Computed values

At the DFT-PBE level, a 2D form of S4 Se4 Si3 Sn1 shows a mean distance to the closest neighbouring atom of 2.429 Å, a height difference Δz between the highest and lowest atoms of 2.853 Å, an a of 7.020 Å, a mean bond length at the Si site for 6-fold coordination of 2.435 Å and a mean bond length at the Sn site for 6-fold coordination of 2.595 Å.